Calculations on H₂S on fully dehydroxylated α-quartz SiO₂(0001), closed by siloxane bridges (adsorbed without dissociation, 0.70/nm²) with rev-vdW-DF2//r2SCAN+rVV10 (remark: not checked against measurements) yield an adsorption energy (negative if bound) of -0.17 eV.

Calculations on CH₄ on an unpassivated rutile TiO₂(110) surface (adsorbed without dissociation, 0.87/nm²) with ωB97M-V//r2SCAN+rVV10 (remark: depends on the slab's thickness) yield an adsorption energy (negative if bound) of -0.32 eV.

With ωB97M-V//r2SCAN+rVV10, we obtain for C2H5SH adsorbed on the clean In₀.₅Ga₀.₅As(110) surface (adsorbed without dissociation, 0.69/nm²) (remark: the same calculation in r2SCAN+rVV10 missed its lab check; the alloy is an ordered stand-in) an adsorption energy (negative if bound) of -0.98 eV.

With rev-vdW-DF2//r2SCAN+rVV10, we obtain for Si2H6 adsorbed on bare β-Ga2O3(010) (coverage 0.73 per nm², intact) (remark: not checked against measurements; the surface is metastable, as it has a lower form; at best metastable, as a reacted form is lower in r2SCAN+rVV10) an adsorption energy (negative if bound) of -0.88 eV.